Computed values

| Formula | Space group | Method | V/N [Å³ per atom] |
|---|---|---|---|
| TiSnSi8C10 | Pm | GFN1-xTB (tight binding) | 11.4 |